First-principles data

Formula & Space group & Case & Theory & Remark & Result & measured \\
\hline
SnZnO$_{3}$ & C2/m & +3% uniaxial strain along [001] & LDA & - & volume per atom 12.0 Å3/atom & - \\
BiZrBaNaO$_{6}$ & P4$_{2}$/mmc & - & r²SCAN & doubtful & hole effective mass (harmonic mean over directions) 1.974 m_0 & - \\
Ga$_{3}$InN$_{4}$ & Pm & -2% uniaxial strain along [010] & SCAN & - & average electron effective mass 0.13 m_0 & - \\
GeSi2O6 & C2 & - & GGA-PBE & - & lattice parameter a 8.802 angstrom; lattice parameter b 4.999 angstrom; lattice parameter c 5.586 angstrom; density 3.037 g cm⁻³; average distance from each atom to its closest neighbor 1.656 angstrom; lattice angle β of the conventional cell 90.66 degrees & - \\
AlSc$_{2}$As$_{3}$ & P-6m2 & - & GGA-PBEsol & - & mean density of states in a window of roughly ±0.2 eV centred on E$_{F}$ 0.199 states/eV per atom & - \\
In$_{2}$SeS & Pmn2$_{1}$ & -1.6% biaxial strain in the (001) plane & GGA-PBE & - & average electron effective mass 0.30 m_0 & - \\
ZnCd$_{4}$Se$_{5}$ & I-4m2 & -0.8% uniaxial strain along [001] & r²SCAN & - & avg. transverse strain ε$_{T}$ 0.337 % & - \\
Cu$_{2}$SrO$_{2}$ & I4$_{1}$/amd & - & SevenNet-l3i5 (machine-learned potential) & - & formation energy -1.39 eV per atom & - \\
Bi$_{2}$ZrMg & R-3m & - & LDA & - & volume per atom 26.3 Å3/atom & - \\
InSc$_{4}$YN$_{6}$ & C2/m & - & GGA-PBE & doubtful: it includes the strain energy of another functional's geometry & formation energy -1.46 eV per atom & - \\
PtCoBr$_{4}$ & - & free-standing 2D crystal & GGA-PBE & - & theoretical E$_{gap}$ 0.00 eV & - \\
Ta$_{2}$O$_{5}$ & Cmmm & +1% biaxial strain in the (001) plane & PET-OMat-S+D3(BJ) (machine-learned potential) & - & total energy per atom referenced to zero strain 4.868 meV atom⁻¹; mean in-plane stress σ$_{∥}$ (positive = tensile) 5.420 GPa & - \\
Cd2SSe & P4/mmm & started as Pmm2 & GGA-PBEsol & - & theoretical E$_{gap}$ 0.00 eV & - \\
Al$_{2}$GaIn$_{2}$N$_{5}$ & R3m & - & PET-MAD-S 1.6 (machine-learned potential) & - & volume per atom 12.6 Å3/atom & - \\
monoclinic InSe & C2/m & - & PBE+D3(BJ) & - & density 6.215 g cm⁻³; average distance from each atom to its closest neighbor 2.688 angstrom; lattice parameter a 11.88 angstrom; lattice parameter b 4.138 angstrom; lattice parameter c 4.505 angstrom; lattice angle β of the conventional cell 110.8 degrees & InSe (phase not stated): density = 5560 kg/m³, or 5.56 g/cm³ \\
VTa$_{3}$ & P2/m & +0.8% biaxial strain in the (001) plane & GGA-PBEsol & - & longest Ta–X distance (X = first-shell neighbor) 3.312 angstrom; strain perpendicular to the (001) plane -0.929 % & - \\